Simulation summary

1. cubic yttria (space group Ia3̄), Co-on-Y substitution, ground-state structure at each charge state q: HSE06 (remark: the supercell may bias an open shell's anisotropy; not checked against measurements) thermodynamic transition level ε(0/-1) relative to the valence band maximum at a hydrostatic volumetric strain of -1.5% 2.208 eV, thermodynamic transition level ε(0/-1) relative to the valence band maximum at a hydrostatic volumetric strain of +1.5% 2.018 eV, (0/-1) transition level above the valence band maximum under -2% biaxial (001) in-plane strain, for the lowest-energy orientation 2.231 eV, (0/-1) transition level above the valence band maximum under +2% biaxial (001) in-plane strain, for the lowest-energy orientation 1.956 eV, Fermi level above EV at which the stable charge state changes between 0 and -1, for the lowest-energy defect orientation at -1% strain under uniaxial stress along [110] 2.142 eV, Fermi level above EV at which the stable charge state changes between 0 and -1, for the lowest-energy defect orientation at +1% strain under uniaxial stress along [110] 2.086 eV
2. H at a regular Si–Si bond near the interface of SiO₂ on Si₀.₅Ge₀.₅(001) held at the Si lattice constant by strain, Si₀.₅Ge₀.₅ side of interface 1, d = 1.6 Å: HSE06 (remark: one site in one model; shallow levels aren't counted; its depth differs with its charge) energetically favoured charge state with EF at the top of the Si₀.₅Ge₀.₅ valence band 1 e, stable charge state at the CBM of Si₀.₅Ge₀.₅ -1 e
3. bond cleavage in TaNI₃* yielding TaNI₂* + I* on ε-TaN(101̄1) terminated by N atoms: optB88-vdW//rev-vdW-DF2 (remark: the same calculation in rev-vdW-DF2 missed its lab check; the saddle has no imaginary mode on a rigid slab) ETS − EIS, with the adsorbed reactant as initial state 0.00 eV
4. OH-containing amorphous SiO₂ (OH/Si molar ratio 1/6, cell composition Si₃₆O₇₅H₆), reaction Si-OH + H2S → Si-SH + H2O of one molecule with one Si-OH bond, reaction at the bond whose TS lies lowest of those examined: r2SCAN on r2SCAN+rVV10 geometries (remark: barely checked against measurements; the glass is a bond-switching model; probably about 0.2 eV too low, to judge by coupled cluster on molecules) activation energy relative to the molecule's lowest-energy state next to the bond 1.68 eV
5. Si(110), with one H on each top Si atom, then modified (H replaced by F: 0.8 per nm²), recoil ejection of SiF from the surface, kick along the outward normal to the group SiF as a whole, which has 3 Si-Si bonds to the surface and whose Si lies 1.31 Å below the highest atom, 1.25 nm² cell at 0 K, one trajectory after a recoil of 10.1 eV: r2SCAN molecular dynamics force on SiF at 8.34 fs (positive back toward the surface) 3.21 eV/Å, force on SiF at 17.1 fs (positive back toward the surface) 4.12 eV/Å, force on SiF at 27.6 fs (positive back toward the surface) 4.07 eV/Å, force on SiF at 39.6 fs (positive back toward the surface) 2.71 eV/Å, force on SiF at 53.1 fs (positive back toward the surface) 1.95 eV/Å, force on SiF at 71.1 fs (positive back toward the surface) 1.14 eV/Å
6. amorphous Ga-Zn mixed oxide with a molar Ga-to-Zn ratio of 2:1, O atom (bonded to 3 Ga; 1.65 Å from the defect) at interstitial H (charge -1; as a hydroxyl; nearest metals Ga at 2.2 Å, Ga at 2.2 Å, Zn at 2.4 Å, Ga at 2.9 Å and Ga at 3.1 Å): r2SCAN (remark: such values missed their lab check; a learned potential made the glass; metals trap two of the electrons) ¹⁷O QCC (C_Q) 4.35 MHz, η (EFG) 0.71
7. amorphous mixed oxide of indium, gallium and zinc in the atomic proportions 1:3:2, In atom (bonded to 6 O; 3.98 Å from the defect) at an O vacancy (charge +2; the missing O was bonded to 1 In and 2 Ga; nearest metals In at 2.2 Å, Ga at 2.4 Å, Ga at 2.8 Å, Ga at 2.9 Å and Zn at 3.0 Å): HSE06 on r2SCAN geometries (remark: such values missed their lab check, which had only other elements; a learned potential made the glass) ¹¹⁵In NMR quadrupolar coupling parameter C_Q -193 MHz
8. aluminum nitride, Zr–O complex (Zr_Al–O_N), charge -1, spin 1/2, about Cs symmetry, nucleus: Al with 3 N at 1.93 to 1.96 Å, 2.7 Å from the atom with the most spin: DD-PBE0 on HSE06 geometries quadrupole coupling constant CQ(²⁷Al) -10.7 MHz, net unpaired spin inside the atomic Voronoi polyhedron 0.091 electrons
9. baddeleyite-type hafnia, H–Sc complex (Hᵢ–Sc_Hf), charge -1, spin 1/2, about C1 symmetry, nucleus: Sc with 7 O at 2.10 to 2.23 Å and 1 H at 2.38 Å, part of the defect, 4.14 Å from the atom with the most spin: r2SCAN on HSE06 geometries (remark: transition-metal guests' couplings missed their lab check; this charge is never the stable one) scandium-45 isotropic hyperfine constant -0.78 MHz, anisotropic hyperfine constant b of ⁴⁵Sc (A∥ = a + 2b) -0.95 MHz
10. Pt-on-Pt(111) thermal ALD, CpPtMe3 pulse then O₂ pulse, doses: 10 Pa for 2 s then 100 Pa for 10 s, with 5 s purges: a mean-field microkinetic model on optB88-vdW//rev-vdW-DF2 (worse than guessing on published processes) (remark: this model missed its lab check; the precursor already loosens a ligand as it lands; the model has no sink for the precursor's carbon, so any that stays limits growth) lower bound of the atomic layer deposition temperature window, scanned over 50–400 °C 225 °C
11. Hf_Mo + H adatom pair in a suspended 2H-MoTe₂ monolayer: r2SCAN+rVV10 (remark: the same atoms are lower as another defect; not checked against measurements) pair binding energy (neutral defects, isolated defects minus complex) 1.11 eV
12. bilayer of α-In2Se3-type Al2Se3 (fourfold side down) in AbBcA CaAbC stacking, anion positions in capital letters, lowest atomic plane first: HSE06 on r2SCAN+rVV10 geometries (remark: not checked against measurements) E_VBM − E_vac(top) at 0.24 of the way from Γ to M -7.111 eV, layer-resolved VBM weight (layer 1, numbered bottom to top) 0.00 %, layer-resolved VBM weight (layer 2, numbered bottom to top) 100 %, M-valley conduction band edge Ec relative to the vacuum level on the upper side -6.687 eV, CBM weight on layer 1 from the bottom 100 %, CBM weight on layer 2 from the bottom 0.00 %
13. free-standing (101) slab of nonpolar orthorhombic (Pbcn) ZrO₂ with 5 cation layers, bare slab, Miller indices for a 5.0 × 5.6 × 5.2 Å cell: r2SCAN+rVV10 (remark: not checked against measurements; the Pbcn crystal isn't quite a minimum; it may have no barrier to the lower form; only metastable) cation interlayer distance d_1,2, counted from the higher-vacuum-level face 1.556 Å, cation interlayer distance d_2,3, counted from the higher-vacuum-level face 1.901 Å, cation interlayer distance d_3,4, counted from the higher-vacuum-level face 2.028 Å
14. interstitial N diffusion along the Σ5 (310)[001] symmetric tilt boundary of CsCl-type NiAl: RPBE (remark: not checked against measurements) defect formation energy at the boundary minus that of the same defect in bulk NiAl -1.25 eV
15. bare Mo(110), I atom (bonded to 3 Mo of the surface) of reacted TiI4 (split into I3Ti (on Mo) and I (on Mo)), coverage 0.89 per nm²: RPBE ΔSCF on r2SCAN+rVV10 geometries (remark: its lab check passed, but had no case like this; other products may be lower) I 3d5/2 binding energy (referenced to the Fermi level, calibrated to one measured line) 620.23 eV
16. amorphous mixed oxide of indium, gallium and zinc in the atomic proportions 2:3:1, Ga atom (bonded to 4 O; 2.45 Å from the defect) at interstitial H (charge -1; as a hydroxyl; nearest metals Ga at 2.4 Å, Ga at 2.5 Å, In at 2.6 Å, Ga at 2.8 Å and In at 3.2 Å): HSE06 on r2SCAN geometries (remark: such values missed their lab check; a learned potential made the glass; the structure isn't a minimum in HSE06; metals trap two of the electrons, and in HSE06 such forms are almost never as stable as charge +1) ⁷¹Ga NMR quadrupolar coupling parameter C_Q 20.5 MHz
17. amorphous Ga₂O₃ (a-Ga₂O₃), Ga atom (with a share of the trapped electrons; neighbours O at 2.11, 2.17 and 2.18 Å; nearest metal Ga at 3.08 Å; 3.15 Å from the defect) at interstitial H (charge -1; as a hydroxyl; nearest metals Ga at 2.5 Å, Ga at 2.6 Å, Ga at 2.9 Å, Ga at 3.2 Å and Ga at 3.2 Å): LAK on r2SCAN geometries (remark: such values missed their lab check; a learned potential made the glass; it may ionize in a larger cell; metals trap two of the electrons) ⁷¹Ga NMR quadrupolar coupling parameter C_Q 10.1 MHz, η (EFG) 0.87
18. pristine Ru(0001), C atom (bonded to H and 2 C, and to 2 Ru of the surface) of intact adsorbed Mo(C6H6)2, θ = 0.99 nm⁻²: PBEsol ΔSCF on r2SCAN+rVV10 geometries (remark: not checked against measurements; partly dissociated, with a bond stretched by over 18%; at best metastable, as a reacted form is lower) core-level C 1s binding-energy shift (relative to C bonded to H, 2 C and Mo in gaseous Mo(C6H6)2, after adding the adsorbate-free surface's work function) -0.11 eV
19. bare hexagonal La₂O₃(0001), ordered monolayer of the thiol C18H38S (R-SH → RS* + H*, R = octadecyl, H* on a surface anion): optB88-vdW on rev-vdW-DF2 geometries (remark: not checked against measurements; a small difference, which magnifies errors; at one density or more, includes a rearrangement of the surface) reaction energy per additional molecule as coverage goes from 2.99 to 3.74 nm⁻² (negative if favourable) -4.3 eV, reaction energy per additional molecule as coverage goes from 3.74 to 4.99 nm⁻² (negative if favourable) -0.2 eV
20. hexagonal tantalum disilicide (space group P6₂22), interstitial Cd (Cdᵢ) diffusion: PBEsol on r2SCAN geometries (remark: not checked against measurements) migration energy along [001] 1.15 eV, 3D migration barrier 1.15 eV, formation energy of the highest transition state for Cd migration, referenced to bulk Cd 7.28 eV
21. amorphous In-Zn mixed oxide with a molar In-to-Zn ratio of 1:1, O atom (bonded to 4 In; 3.45 Å from the defect) at an O vacancy with one H 4.1 Å away (charge -1; as H on metal; the missing O was bonded to 2 In and 2 Zn; the metals nearest to the vacant site are Zn at 1.6 Å, In at 1.8 Å, In at 2.5 Å, In at 3.1 Å and Zn at 3.3 Å): r2SCAN (remark: not checked against measurements; a learned potential made the glass; metals trap two of the electrons, and in HSE06 such forms are almost never as stable as charge +1; without the cell's charged background, about 0.2 eV higher per unit of positive charge; with the core hole its sign may differ) initial-state chemical shift of the O 1s binding energy from its mean in the defect-free film 0.10 eV, ΔEB(O 1s, initial state) with respect to the same site in the defect-free cell -0.28 eV
22. amorphous indium zinc oxide (5:1 In:Zn) with one O replaced by F, at an O site with original In–O bond lengths of 2.04, 2.06 and 2.08 Å, EF at the CBM, referenced to ½F₂ and ½O₂: HISS (remark: a learned potential made the glass; not checked against measurements; one site in one model; it settled at another place or with other bonds) energy of formation for charge state +1 -1.51 eV
23. RuCp2 adsorbed on fluorinated MgO(111), with 13.1 bridging F per nm², undissociated, 1.09 molecules/nm²: r2SCAN+rVV10 net atoms-in-molecules (Bader) charge on the adsorbate 0.03 e, vacuum energy level shift on adsorption -0.07 eV
24. beta-silicon carbide, Fe-on-Si substitution, 3C polytype, charge +2, spin 1, about Td symmetry, nucleus: Si with 4 C at 1.87 to 1.92 Å, 3.11 Å from the atom with the most spin, mean of 12 alike: PBEsol on HSE06 geometries (remark: may be spin-contaminated; the isotropic part lacks core polarization) isotropic part of the ²⁹Si hyperfine tensor -8.87 MHz, ²⁹Si dipolar hyperfine coupling T (A∥ = a_iso + 2T) -1.59 MHz
25. cubic scandia (space group Ia3̄), H–Mg complex (Hᵢ–Mg_Sc), ground-state structure at each charge state q: DD-r2SCAN (remark: the pair may not be bound; its two charges lie on unlike sites or axes; not checked against measurements) (0/-2) CTL above the VBM 4.71 eV, pressure coefficient of ε(0/-2) − EV 10 meV/GPa, pressure coefficient of the depth of the (0/-2) charge transition level below the conduction band edge -2 meV/GPa
26. amorphous Ga-Zn mixed oxide with a molar Ga-to-Zn ratio of 1:2, O atom (neighbours Ga at 1.89 Å (which has 5 O), Zn at 1.96 Å (3 O), Zn at 1.97 Å (4 O), Zn at 2.02 Å (4 O); 2.76 Å from the defect) at an O vacancy holding one H (charge +1; as H on metal; the missing O was bonded to 1 Ga and 2 Zn; nearest metals Ga at 1.7 Å, Zn at 1.9 Å, Zn at 3.3 Å, Zn at 3.3 Å and Ga at 3.3 Å): HSE06 ΔSCF on r2SCAN geometries (remark: not checked against measurements; a learned potential made the glass; without the cell's charged background, about 0.2 eV higher per unit of positive charge) EB(O 1s) − ⟨EB(O 1s, defect-free film)⟩ 0.05 eV
27. adsorbed Fe3 cluster on the basal plane of monolayer 1T-SnS₂, most stable structure found, including reactions with the surface: PBEsol (remark: the same calculation in r2SCAN+rVV10 missed its lab check; an atom lies within the surface; it reacts with the surface, and a lower structure may well be missing) cluster binding energy per atom vs. separated adatoms on the surface (positive = bound) 0.52 eV, formation energy per atom relative to the bulk metal 0.45 eV, Eb/n relative to isolated gas-phase atoms (positive = bound) 5.21 eV
28. Ge(100)-(2×1), with one SH and one H on each dimer, and every SH on the same side of the row, band of the Ge-H stretch of GeH bonded to three Ge (one mode per cell) at the reacting site before the step S-H* + MoO2Cl2 → S-MoO2Cl* + HCl, 1.3 nm² cell: r2SCAN+rVV10 (remark: not checked against measurements) IIR per cell (E ⊥ surface) 14 km/mol
29. amorphous In-Zn mixed oxide with a molar In-to-Zn ratio of 1:2, O atom (neighbours Zn at 1.94 Å (which has 4 O), Zn at 1.95 Å (4 O), Zn at 1.96 Å (4 O), In at 2.12 Å (6 O)), pristine, quenched model 1, 1 eV broadening, energies calibrated against the measured ZnO peak: r2SCAN with a full core hole (remark: not checked against measurements; a learned potential made the glass) peak absorption cross section at the oxygen K edge (1st peak out of 3) 0.93 Mb, O K-edge XAS intensity at the top of peak 2 of 3 (as a cross section) 0.90 Mb, O K-edge absorption cross section at the 3rd of 3 peaks 0.49 Mb
30. (0001) face of beta-Si₃N₄ carrying 6.0 NH₂ sites and 6.0 NH sites per nm², loss peak (mostly the antisymmetric Si-N stretch of N bonded to Hf and two Si) in the infrared difference spectrum (after less before, reacting groups only, field normal to the surface, 20 cm-1 line width) of the step N-H* + N-HfCl3* → (N)2HfCl2* + HCl (earlier: HfCl4 binds at N-H and loses Cl as HCl), 1.5 nm² per periodic cell: r2SCAN+rVV10 (remark: such values missed their lab check in r2SCAN+rVV10; the product may have lower forms) harmonic vibrational wavenumber ν̃ 1044 cm⁻¹
31. the aqueous cleavage of the Al-O bond of AlCl2(H2O)-OAl(OH)2(H2O) (a cluster model of Al2O3) by F⁻, 3 further explicit waters, etchant at 1 mol/L, a path on which the metal first binds the new group: LC-ωPBE-D3(BJ)/SMD//B3LYP-D4 (remark: this method missed its lab check; the metal has fewer neighbors than in many solids, so may react far more easily than its film; the metal may hold too few waters; ωB97M-V's barriers on metals are below measured ones; forms with a further bridge, which can be much lower, were left out) Δ‡G at 25 °C (greatest increase from the reactants or any preceding local minimum) 45.4 kJ/mol, base-10 logarithm of the per-bond Eyring rate in s⁻¹ at 25 °C and an etchant concentration of 1 mol L⁻¹ 4.8
32. gallium nitride, vacancy–Fe complex (V_N–Fe_Ga), total magnetic moment 5 μB for q = +1 and 4 μB for q = 0: HISS (remark: this method missed its lab check) (+1/0) CTL above the VBM 1.64 eV, (+1/0) CTL below the CBM 2.42 eV